Calculated properties

According to vdW-DF3-opt2, hexagonal Y3Sc3AuSi2 [No. 189] has a calculated band gap of 0.00 eV.